rev-vdW-DF2 on r²SCAN+rVV10 geometries gives one Ne atom in GeSe$_{2}$ (amorphous) (remark: not checked against measurements; a learned potential made the glass) an E(host + gas) − E(host) − E(free gas) at the most stable site (median of 5 cells) of -0.08 eV. rev-vdW-DF2 on r²SCAN+rVV10 geometries gives one Ar atom in CaMgSi$_{2}$O$_{6}$ (amorphous) (remark: not checked against measurements; a learned potential made the glass) an E(host + gas) − E(host) − E(free gas) at the most stable site (median of 5 cells) of 0.78 eV. PBE0-D3(BJ) on r²SCAN+rVV10 geometries predicts that one N2 molecule in InGaZnO$_{4}$ (amorphous) (remark: not checked against measurements; a learned potential made the glass) has an E(host + gas) − E(host) − E(free gas) at the most stable site (median of 5 cells) of 1.26 eV. r²SCAN on r²SCAN+rVV10 geometries gives one triplet O2 molecule in Sc$_{2}$O$_{3}$ (amorphous) (remark: not checked against measurements; a learned potential made the glass; the search can miss sites where the gas takes an electron or reacts; in some cells the gas is partly an ion, which semilocal DFT favours, or some of the gas's spin passes to the glass) an E(host + gas) − E(host) − E(free gas) at the most stable site (median of 5 cells) of 1.67 eV.